Relaxed structures from a DFT study of a Ga vacancy near the interface of pseudomorphic Al0.25Ga0.75N on GaN(0001)

They can include metastable forms and reference structures, such as a clean host or a free molecule. Learned potentials proposed many of the starting structures, and made any amorphous part.

A periodic cell (Al40Ga279N320, charge +2, net moment 1 μB), relaxed in HSE06:
639
Lattice="12.7344 11.0283 0 -12.7344 11.0283 0 0 0 25.7721" pbc="T T T"
N 0.017 7.337 0.633
N 0.008 1.841 0.701
N -4.766 4.587 0.71
N -1.573 4.583 0.69
N 1.597 4.585 0.688
N 4.782 4.587 0.71
N -6.358 7.344 0.669
N -3.172 7.345 0.707
N 3.181 7.343 0.684
N 6.372 7.348 0.668
N -11.135 10.101 0.723
N -7.954 10.099 0.722
N -4.766 10.1 0.714
N -1.585 10.098 0.705
N 1.599 10.101 0.7
N 4.777 10.102 0.706
N 7.967 10.106 0.713
N 11.147 10.105 0.718
N -9.543 12.86 0.673
N -6.36 12.861 0.722
N -3.177 12.86 0.669
N 0.006 12.863 0.708
N 3.189 12.861 0.663
N 6.374 12.863 0.711
N 9.558 12.863 0.669
N -4.771 15.618 0.717
N -1.585 15.618 0.713
N 1.595 15.617 0.711
N 4.785 15.616 0.711
N -3.179 18.38 0.715
N 0.005 18.376 0.671
N 3.19 18.376 0.715
Ga -3.172 3.667 1.336
Ga 3.191 3.665 1.339
Ga -4.771 6.43 1.339
Ga -1.571 6.428 1.323
Ga 1.595 6.427 1.329
Ga 4.782 6.433 1.329
Ga -6.358 9.177 1.344
Ga -3.174 9.183 1.349
Ga 0.009 9.173 1.323
Ga 3.186 9.181 1.337
Ga 6.37 9.181 1.337
Ga -11.132 11.945 1.342
Ga -7.955 11.942 1.347
Ga -4.761 11.943 1.343
Ga -1.589 11.942 1.334
Ga 1.601 11.944 1.332
Ga 4.773 11.944 1.334
Ga 7.968 11.946 1.341
Ga 11.145 11.947 1.341
Ga -3.177 14.693 1.341
Ga 0.005 14.698 1.35
Ga 3.189 14.693 1.336
Ga -4.775 17.461 1.341
Ga -1.583 17.458 1.341
Ga 1.592 17.457 1.341
Ga 4.787 17.457 1.34
Ga 0.004 20.205 1.348
Ga 0.011 3.672 1.35
Ga -9.544 9.181 1.361
Ga 9.554 9.186 1.356
Ga -6.36 14.699 1.355
Ga 6.374 14.699 1.351
N -3.176 3.673 3.29
N 0.006 3.673 3.298
N 3.184 3.671 3.292
N -4.772 6.43 3.293
N -1.583 6.428 3.281
N 1.593 6.427 3.284
N 4.777 6.431 3.286
N -9.548 9.187 3.308
N -6.364 9.184 3.297
N -3.18 9.185 3.299
N 0.004 9.179 3.281
N 3.186 9.183 3.29
N 6.37 9.186 3.291
N 9.554 9.189 3.305
N -11.139 11.947 3.296
N -7.959 11.945 3.3
N -4.77 11.944 3.297
N -1.59 11.943 3.29
N 1.596 11.943 3.287
N 4.777 11.945 3.289
N 7.966 11.947 3.295
N 11.146 11.948 3.295
N -6.366 14.702 3.304
N -3.181 14.699 3.295
N 0.003 14.701 3.3
N 3.187 14.699 3.291
N 6.372 14.702 3.3
N -4.775 17.46 3.295
N -1.588 17.46 3.296
N 1.592 17.46 3.295
N 4.781 17.46 3.294
N 0.002 20.214 3.301
Ga 0.004 1.836 3.937
Ga -4.77 4.592 3.931
Ga -1.587 4.594 3.932
Ga 1.596 4.593 3.934
Ga 4.776 4.594 3.931
Ga -6.364 7.348 3.936
Ga -3.177 7.347 3.927
Ga 0.004 7.347 3.93
Ga 3.185 7.348 3.927
Ga 6.368 7.35 3.932
Ga -11.141 10.108 3.937
Ga -7.955 10.106 3.936
Ga -4.772 10.106 3.933
Ga -1.586 10.105 3.925
Ga 1.593 10.104 3.922
Ga 4.777 10.106 3.926
Ga 7.96 10.107 3.932
Ga 11.146 10.108 3.936
Ga -9.549 12.864 3.94
Ga -6.364 12.863 3.935
Ga -3.18 12.862 3.935
Ga 0.003 12.861 3.928
Ga 3.185 12.862 3.93
Ga 6.369 12.862 3.93
Ga 9.555 12.865 3.937
Ga -4.772 15.621 3.933
Ga -1.59 15.62 3.932
Ga 1.595 15.62 3.93
Ga 4.777 15.62 3.93
Ga -3.182 18.377 3.934
Ga 0.002 18.376 3.938
Ga 3.186 18.375 3.935
N 0 1.839 5.894
N -4.773 4.594 5.888
N -1.59 4.594 5.889
N 1.591 4.594 5.891
N 4.772 4.594 5.889
N -3.181 7.35 5.885
N 0 7.349 5.887
N 3.182 7.349 5.884
N -6.367 7.352 5.889
N 6.366 7.351 5.887
N -11.143 10.112 5.894
N -7.959 10.11 5.892
N -4.776 10.109 5.888
N -1.591 10.108 5.882
N 1.591 10.108 5.879
N 4.775 10.108 5.882
N 7.958 10.109 5.888
N 11.143 10.111 5.893
N -9.553 12.867 5.896
N -6.368 12.866 5.89
N -3.184 12.866 5.889
N -0.001 12.865 5.883
N 3.183 12.865 5.885
N 6.367 12.865 5.885
N 9.553 12.867 5.894
N -4.777 15.623 5.889
N -1.593 15.623 5.888
N 1.591 15.623 5.886
N 4.775 15.623 5.886
N -3.185 18.38 5.89
N -0.001 18.38 5.892
N 3.183 18.38 5.89
Ga -3.182 3.677 6.526
Ga 0 3.676 6.53
Ga 3.183 3.678 6.529
Ga -4.775 6.433 6.52
Ga -1.592 6.432 6.525
Ga 1.592 6.432 6.525
Ga 4.774 6.433 6.521
Ga -9.551 9.19 6.526
Ga -6.367 9.191 6.524
Ga -3.183 9.191 6.519
Ga 0 9.191 6.516
Ga 3.182 9.19 6.517
Ga 6.365 9.189 6.52
Ga 9.549 9.189 6.524
Ga -11.144 11.948 6.532
Ga -7.958 11.947 6.526
Ga -4.776 11.948 6.524
Ga -1.592 11.947 6.52
Ga 1.59 11.946 6.517
Ga 4.774 11.946 6.518
Ga 7.957 11.946 6.521
Ga 11.144 11.948 6.53
Ga -6.368 14.704 6.524
Ga -3.185 14.704 6.524
Ga -0.001 14.703 6.521
Ga 3.182 14.704 6.52
Ga 6.366 14.703 6.52
Ga -4.777 17.46 6.524
Ga -1.594 17.46 6.524
Ga 1.591 17.46 6.524
Ga 4.774 17.46 6.522
Ga -0.001 20.218 6.525
N -3.184 3.68 8.488
N -0.003 3.678 8.497
N 3.177 3.681 8.491
N -4.78 6.436 8.477
N -1.596 6.432 8.486
N 1.589 6.432 8.486
N 4.772 6.435 8.478
N -9.554 9.193 8.486
N -6.372 9.194 8.481
N -3.188 9.194 8.478
N -0.004 9.194 8.473
N 3.18 9.192 8.476
N 6.363 9.191 8.478
N 9.547 9.191 8.483
N 1.588 11.95 8.473
N 4.772 11.949 8.475
N 7.955 11.948 8.478
N -11.149 11.952 8.494
N -7.962 11.951 8.484
N -4.781 11.951 8.482
N -1.596 11.951 8.476
N 11.144 11.951 8.492
N -6.372 14.706 8.484
N -3.189 14.707 8.481
N -0.005 14.707 8.48
N 3.18 14.706 8.476
N 6.363 14.706 8.479
N -4.78 17.462 8.481
N -1.596 17.463 8.481
N 1.588 17.463 8.48
N 4.771 17.463 8.479
N -0.003 20.22 8.483
Ga -0.003 1.842 9.131
Ga -4.782 4.601 9.108
Ga -1.594 4.598 9.125
Ga 1.587 4.598 9.128
Ga 4.773 4.601 9.116
Ga -6.373 7.356 9.109
Ga -3.191 7.357 9.107
Ga -0.003 7.36 9.104
Ga 3.184 7.356 9.111
Ga 6.363 7.354 9.113
Ga -11.147 10.109 9.116
Ga -7.961 10.114 9.118
Ga -4.781 10.115 9.113
Ga -1.595 10.115 9.109
Ga 1.588 10.114 9.108
Ga 4.773 10.112 9.11
Ga 7.953 10.11 9.112
Ga 11.139 10.107 9.113
Ga -9.551 12.868 9.115
Ga -6.371 12.869 9.12
Ga -3.188 12.87 9.112
Ga -0.004 12.868 9.111
Ga 3.179 12.868 9.107
Ga 6.362 12.866 9.11
Ga 9.544 12.866 9.108
Ga -4.78 15.626 9.118
Ga -1.598 15.625 9.114
Ga 1.588 15.625 9.112
Ga 4.768 15.626 9.11
Ga -3.189 18.379 9.115
Ga -0.004 18.379 9.112
Ga 3.179 18.38 9.114
N -0.004 1.847 11.114
N -4.784 4.604 11.069
N -1.595 4.598 11.105
N 1.582 4.599 11.107
N 4.767 4.603 11.076
N -6.376 7.359 11.067
N -3.196 7.36 11.067
N -0.007 7.365 11.061
N 3.184 7.357 11.07
N 6.359 7.354 11.071
N -11.151 10.113 11.079
N -7.965 10.119 11.08
N -4.788 10.12 11.073
N -1.598 10.119 11.067
N 1.585 10.118 11.065
N 4.774 10.116 11.068
N 7.95 10.112 11.073
N 11.138 10.109 11.075
N -9.554 12.871 11.075
N -6.378 12.872 11.083
N -3.193 12.873 11.069
N -0.007 12.869 11.069
N 3.177 12.871 11.063
N 6.361 12.868 11.07
N 9.541 12.867 11.067
N -4.785 15.628 11.079
N -1.603 15.628 11.074
N 1.586 15.628 11.071
N 4.765 15.629 11.07
N -3.192 18.378 11.075
N -0.007 18.382 11.069
N 3.176 18.381 11.073
Ga -3.207 3.673 11.691
Ga -0.005 3.684 11.733
Ga 3.19 3.676 11.706
Ga -4.788 6.443 11.701
Ga 4.772 6.438 11.716
Ga -1.6 6.459 11.689
Ga 1.586 6.459 11.694
Ga -9.554 9.19 11.697
Ga -6.374 9.195 11.708
Ga -3.193 9.204 11.69
Ga -0.007 9.205 11.7
Ga 3.178 9.201 11.691
Ga 6.358 9.19 11.707
Ga 9.54 9.188 11.695
Ga -11.132 11.944 11.706
Ga 7.947 11.947 11.704
Ga 11.122 11.942 11.696
Ga -7.966 11.954 11.721
Ga -4.782 11.958 11.71
Ga -1.602 11.958 11.706
Ga 1.587 11.956 11.704
Ga 4.765 11.953 11.703
Ga -6.377 14.712 11.71
Ga -3.193 14.708 11.712
Ga -0.009 14.708 11.695
Ga 3.174 14.705 11.704
Ga 6.354 14.708 11.69
Ga -4.786 17.465 11.713
Ga -1.598 17.463 11.709
Ga 1.583 17.463 11.707
Ga 4.77 17.465 11.705
Ga -0.007 20.214 11.707
N -3.197 9.21 13.642
N 3.177 9.207 13.639
N 9.538 9.189 13.649
N -0.012 14.712 13.646
N 6.352 14.708 13.643
N -3.216 3.641 13.661
N 3.186 3.646 13.674
N 4.794 6.448 13.684
N -4.817 6.46 13.668
N -1.58 6.483 13.654
N 1.557 6.486 13.654
N -9.554 9.19 13.65
N -6.378 9.166 13.673
N -0.01 9.174 13.66
N 6.357 9.158 13.671
N -11.101 11.959 13.681
N -8.006 11.978 13.693
N -4.761 11.979 13.675
N -1.634 11.978 13.668
N 1.612 11.975 13.666
N 4.737 11.973 13.666
N 7.979 11.966 13.67
N 11.091 11.955 13.667
N -6.388 14.716 13.669
N -3.2 14.679 13.676
N 3.172 14.675 13.668
N -4.818 17.481 13.677
N -1.572 17.483 13.673
N 1.553 17.483 13.671
N 4.798 17.483 13.669
N -0.008 20.186 13.675
N -0.009 3.688 13.796
Ga -0.008 1.763 14.229
Ga -1.679 4.652 14.216
Ga 1.659 4.664 14.243
Ga -4.81 4.607 14.276
Ga 4.765 4.601 14.324
Al -6.382 7.363 14.268
Ga -3.208 7.385 14.275
Al -0.009 7.38 14.261
Ga 3.186 7.383 14.291
Al 6.356 7.356 14.277
Ga -11.141 10.091 14.284
Ga -7.969 10.116 14.289
Ga -4.787 10.125 14.283
Ga -1.602 10.126 14.28
Ga 1.585 10.122 14.282
Ga 4.766 10.119 14.282
Ga 7.947 10.108 14.283
Ga 11.125 10.091 14.283
Al -9.554 12.885 14.301
Ga -6.377 12.879 14.299
Al -3.195 12.877 14.273
Ga -0.01 12.876 14.283
Al 3.174 12.873 14.268
Ga 6.354 12.872 14.28
Al 9.531 12.865 14.264
Ga -4.791 15.628 14.298
Ga -1.603 15.625 14.286
Ga 1.578 15.625 14.283
Ga 4.761 15.626 14.28
Ga -3.196 18.379 14.286
Al -0.009 18.377 14.27
Ga 3.176 18.379 14.283
N -0.023 7.374 16.145
N -0.005 1.861 16.239
Al -0.014 3.699 16.19
N -4.817 4.588 16.24
N -1.604 4.607 16.221
N 1.553 4.627 16.231
N -6.38 7.363 16.167
N -3.202 7.406 16.236
N 3.181 7.407 16.231
N 6.353 7.354 16.174
N -11.119 10.093 16.248
N -4.762 10.109 16.242
N -1.637 10.109 16.236
N 1.612 10.103 16.238
N 4.743 10.105 16.237
N 7.984 10.097 16.243
N 11.106 10.098 16.248
N -9.577 12.912 16.224
N -3.201 12.878 16.17
N -0.011 12.91 16.241
N 3.178 12.873 16.165
N 6.365 12.908 16.239
N 9.549 12.875 16.168
N -1.58 15.61 16.246
N 1.55 15.61 16.242
N 4.797 15.611 16.24
N -3.195 18.418 16.246
N -0.01 18.382 16.169
N 3.176 18.417 16.242
N 4.735 4.571 16.312
N -8.004 10.109 16.251
N -6.389 12.916 16.26
N -4.842 15.609 16.26
Ga -3.207 3.674 16.818
Ga -4.796 6.453 16.834
Ga -1.592 6.478 16.81
Al -9.552 9.185 16.839
Ga -6.376 9.194 16.843
Al -3.196 9.216 16.831
Ga -0.012 9.202 16.845
Al 3.178 9.207 16.843
Ga 6.355 9.188 16.844
Al 9.538 9.189 16.837
Ga -11.134 11.94 16.837
Ga -4.782 11.967 16.85
Ga -1.611 11.967 16.844
Ga 1.59 11.961 16.843
Ga 4.76 11.959 16.843
Ga 7.952 11.952 16.841
Ga 11.121 11.952 16.828
Ga -3.206 14.705 16.849
Al -0.014 14.709 16.841
Ga 3.172 14.699 16.842
Al 6.353 14.708 16.831
Ga -1.597 17.465 16.846
Ga 1.577 17.464 16.844
Ga 4.774 17.467 16.841
Ga -0.008 20.202 16.841
Ga 3.085 3.71 16.936
Ga 1.566 6.495 16.907
Ga 4.759 6.457 16.86
Ga -7.976 11.966 16.858
Al -6.408 14.714 16.87
Ga -4.799 17.471 16.851
N -9.54 9.175 18.734
N -3.199 9.222 18.726
N 3.204 9.241 18.728
N 9.546 9.194 18.732
N -0.013 14.713 18.734
N 6.365 14.706 18.727
N -3.17 3.647 18.788
N -4.808 6.46 18.798
N -1.572 6.49 18.773
N 4.798 6.469 18.814
N 1.55 6.629 18.763
N -6.372 9.16 18.803
N -0.036 9.203 18.8
N 6.371 9.166 18.803
N -11.094 11.923 18.801
N -8.012 11.98 18.818
N -4.764 11.984 18.809
N -1.642 11.992 18.801
N 1.619 11.981 18.799
N 4.753 11.986 18.8
N 8.009 11.979 18.801
N 11.134 11.992 18.798
N -6.443 14.718 18.765
N -3.214 14.679 18.807
N 3.179 14.672 18.8
N -4.82 17.487 18.809
N -1.569 17.482 18.804
N 1.557 17.481 18.803
N 4.811 17.477 18.801
N -0.005 20.175 18.804
N 2.979 3.677 19.068
Ga -4.833 4.609 19.407
Al -6.376 7.359 19.406
Ga -3.218 7.425 19.401
Al 0.033 7.386 19.374
Ga 3.149 7.383 19.368
Al 6.36 7.367 19.411
Ga -11.119 10.029 19.42
Ga -7.963 10.101 19.417
Ga -4.783 10.127 19.411
Ga -1.609 10.14 19.407
Ga 1.596 10.113 19.389
Ga 4.772 10.125 19.407
Ga 7.961 10.11 19.409
Ga 11.123 10.063 19.414
Ga -6.381 12.886 19.429
Al -3.197 12.881 19.411
Ga -0.006 12.881 19.405
Al 3.182 12.871 19.403
Ga 6.369 12.876 19.408
Al 9.555 12.869 19.418
Ga -4.811 15.628 19.416
Ga -1.6 15.618 19.409
Ga 1.577 15.616 19.407
Ga 4.771 15.618 19.407
Ga -3.193 18.38 19.412
Al -0.006 18.363 19.41
Ga 3.187 18.368 19.411
Ga 0.047 1.554 19.521
Ga 4.741 4.654 19.48
Ga -1.862 4.798 19.499
Al -9.561 12.808 19.478
N 1.709 3.96 19.706
N 1.694 4.363 21.077
N -1.523 4.565 21.333
N -6.357 7.34 21.294
N 0.007 7.337 21.272
N 3.213 7.39 21.343
N 6.378 7.355 21.3
N -9.521 12.799 21.34
N -3.181 12.864 21.3
N 3.189 12.865 21.293
N 9.564 12.862 21.296
N 0.002 18.373 21.297
N 0.009 1.823 21.377
N -4.787 4.57 21.358
N 4.845 4.578 21.408
N -3.171 7.382 21.355
N -11.104 10.068 21.37
N -7.98 10.066 21.371
N -4.738 10.084 21.367
N -1.621 10.087 21.365
N 1.63 10.087 21.353
N 4.754 10.095 21.365
N 8 10.092 21.365
N 11.114 10.082 21.364
N -6.36 12.895 21.383
N 0.003 12.901 21.363
N 6.378 12.904 21.363
N -4.798 15.603 21.371
N -1.556 15.601 21.366
N 1.563 15.6 21.364
N 4.818 15.599 21.363
N -3.18 18.415 21.367
N 3.19 18.404 21.366
Ga 1.623 6.437 21.833
Al 0.039 3.634 21.897
Ga -3.188 3.643 21.99
Ga 3.286 3.599 21.988
Ga -4.776 6.435 21.975
Ga 4.8 6.45 21.983
Ga -1.561 6.466 21.982
Al -9.537 9.166 21.985
Ga -6.353 9.165 21.979
Al -3.176 9.192 21.974
Ga 0.013 9.185 21.957
Al 3.192 9.193 21.958
Ga 6.371 9.184 21.974
Al 9.548 9.18 21.979
Ga -11.095 11.902 22.024
Ga -7.926 11.908 22.002
Ga -4.754 11.945 21.981
Ga 1.603 11.949 21.964
Ga 7.962 11.944 21.976
Ga 11.11 11.921 22.004
Ga -1.593 11.951 21.973
Ga 4.77 11.952 21.971
Al -6.334 14.696 21.994
Ga -3.175 14.692 21.976
Al 0.004 14.699 21.972
Ga 3.187 14.691 21.971
Al 6.371 14.699 21.975
Ga -4.778 17.464 21.978
Ga -1.583 17.457 21.976
Ga 1.587 17.454 21.976
Ga 4.79 17.456 21.975
Ga 0.002 20.188 21.985
N 0.033 3.67 23.786
N 1.57 6.405 23.82
N -3.164 3.63 23.922
N 3.198 3.618 23.917
N -4.798 6.445 23.924
N -1.548 6.439 23.913
N 4.821 6.447 23.93
N -6.357 9.14 23.931
N 0.011 9.135 23.911
N 6.375 9.148 23.927
N -9.543 9.181 23.872
N -3.175 9.178 23.862
N 3.189 9.18 23.852
N 9.559 9.188 23.867
N -11.098 11.951 23.949
N -7.977 11.95 23.946
N -4.731 11.957 23.933
N -1.618 11.958 23.927
N 1.633 11.961 23.92
N 4.749 11.963 23.925
N 8.003 11.965 23.926
N 11.118 11.962 23.936
N -6.353 14.693 23.879
N -3.176 14.658 23.93
N 0.006 14.699 23.864
N 3.192 14.661 23.925
N 6.381 14.7 23.863
N -4.803 17.477 23.931
N -1.553 17.476 23.929
N 1.563 17.476 23.929
N 4.819 17.474 23.928
N 0.005 20.172 23.933
Ga 0.013 1.841 24.528
Ga -4.772 4.588 24.537
Ga -1.56 4.582 24.514
Ga 1.607 4.581 24.514
Ga 4.799 4.589 24.536
Al -6.359 7.343 24.546
Al 0.025 7.333 24.503
Ga 3.184 7.342 24.499
Ga -3.175 7.351 24.534
Al 6.377 7.351 24.546
Ga -7.952 10.089 24.548
Ga -4.761 10.098 24.538
Ga -1.584 10.097 24.527
Ga 1.604 10.101 24.522
Ga 4.775 10.1 24.528
Ga 7.969 10.102 24.537
Ga 11.144 10.094 24.547
Ga -6.351 12.861 24.548
Al -3.173 12.859 24.545
Ga 0.008 12.865 24.53
Al 3.189 12.861 24.538
Ga 6.372 12.866 24.535
Ga -4.766 15.617 24.541
Ga -1.58 15.614 24.535
Ga 1.593 15.613 24.533
Ga 4.787 15.613 24.534
Ga -3.177 18.38 24.538
Al 0.005 18.369 24.547
Ga 3.19 18.373 24.538
Ga -11.131 10.084 24.553
Al -9.533 12.849 24.556
Al 9.555 12.859 24.552
